DFT results

PET-OMat-S (machine-learned potential) predicts that BaSr2Ga2Si2 (#71) (remark: without LO-TO splitting) has a top zone-centre optical mode of 265 cm⁻¹. PET-OMAD-S+D3(BJ) (machine-learned potential) gives Ga2Al3As2Sb3 (#160) (remark: without LO-TO splitting) a top zone-centre optical mode of 366 cm⁻¹. PET-OMAD-S (machine-learned potential) predicts that Mg3Zr4 (#176) (remark: without LO-TO splitting) has a top zone-centre optical mode of 269 cm⁻¹. PBEsol predicts that HfTiSe4 (Imma) (remark: without LO-TO splitting) has a top zone-centre optical mode of 273 cm⁻¹. MACE-MPA-0 (machine-learned potential) predicts that Ta2WMoC4 (#156) (remark: without LO-TO splitting) has a top zone-centre optical mode of 592 cm⁻¹. PBEsol predicts that WIr5Al4 (#123) (remark: without LO-TO splitting) has a top zone-centre optical mode of 442 cm⁻¹. PBEsol gives TaWMo2C4 (#156) (remark: without LO-TO splitting) a top zone-centre optical mode of 742 cm⁻¹. PBEsol gives Ti2Ru3Ga (#123) (remark: without LO-TO splitting) a top zone-centre optical mode of 347 cm⁻¹. SevenNet-0 (machine-learned potential) gives Ti4RuFe3 (#123) (remark: without LO-TO splitting) a top zone-centre optical mode of 298 cm⁻¹. PET-OMat-S (machine-learned potential) gives Hf2TiC2 (#12) (remark: without LO-TO splitting) a top zone-centre optical mode of 626 cm⁻¹. PET-OMat-S (machine-learned potential) gives Ni5As (#12) (remark: without LO-TO splitting) a top zone-centre optical mode of 300 cm⁻¹. SevenNet-l3i5 (machine-learned potential) predicts that BaSrW2O8 (#119) (remark: without LO-TO splitting) has a top zone-centre optical mode of 904 cm⁻¹. PBEsol predicts that Mg4VO5 (#87) (remark: not the ground state; without LO-TO splitting) has a top zone-centre optical mode of 538 cm⁻¹. PET-MAD-S 1.6 (machine-learned potential) gives Ag2TeI4 (I4/m) (remark: without LO-TO splitting) a top zone-centre optical mode of 129 cm⁻¹. PET-OMat-S (machine-learned potential) gives Y3PdCu2 (#123) (remark: without LO-TO splitting) a top zone-centre optical mode of 156 cm⁻¹. PBEsol gives RbKAg2Te2 (#164) (remark: without LO-TO splitting) a top zone-centre optical mode of 144 cm⁻¹. PBEsol gives HfNb2Si2 (#127) (remark: without LO-TO splitting) a top zone-centre optical mode of 466 cm⁻¹. SevenNet-l3i5 (machine-learned potential) predicts that TaW2B4 (#71) (remark: without LO-TO splitting) has a top zone-centre optical mode of 704 cm⁻¹. PBEsol gives HfTa2NbC4 (#160) (remark: without LO-TO splitting) a top zone-centre optical mode of 694 cm⁻¹. rVV10 predicts that VSnPt2Se8 (C2/m) (remark: without LO-TO splitting) has a top zone-centre optical mode of 214 cm⁻¹. MACE-MPA-0 (machine-learned potential) gives Ca3MnGa3Ge2 (#189) (remark: without LO-TO splitting) a top zone-centre optical mode of 196 cm⁻¹. PBEsol predicts that Ti5RhCo4 (#123) (remark: without LO-TO splitting) has a top zone-centre optical mode of 296 cm⁻¹. PET-OMat-S (machine-learned potential) gives MgIn2As2 (#194) (remark: without LO-TO splitting) a top zone-centre optical mode of 208 cm⁻¹. MACE-MPA-0+D3(BJ) (machine-learned potential) predicts that RbGeVCl6 (P312) (remark: without LO-TO splitting) has a top zone-centre optical mode of 289 cm⁻¹. PBEsol gives Y5Ag (#123) (remark: without LO-TO splitting) a top zone-centre optical mode of 134 cm⁻¹. PET-OMat-S (machine-learned potential) gives Co2AlSi (Fm-3m) (remark: without LO-TO splitting) a top zone-centre optical mode of 352 cm⁻¹. PET-MAD-S 1.6 (machine-learned potential) gives In2AlNAs2 (P3m1) (remark: without LO-TO splitting) a top zone-centre optical mode of 520 cm⁻¹. PET-MAD-S 1.6 (machine-learned potential) gives SnGe3C2 (#156) (remark: without LO-TO splitting) a top zone-centre optical mode of 673 cm⁻¹. PBEsol gives K2RuCl4Br2 (#139) (remark: without LO-TO splitting) a top zone-centre optical mode of 331 cm⁻¹. PET-OMat-S (machine-learned potential) gives MoPd2Ge3 (#26) (remark: without LO-TO splitting) a top zone-centre optical mode of 261 cm⁻¹. PBEsol predicts that V10Co (#12) (remark: without LO-TO splitting) has a top zone-centre optical mode of 302 cm⁻¹. PBEsol predicts that LaRhGe (#12) (remark: without LO-TO splitting) has a top zone-centre optical mode of 267 cm⁻¹.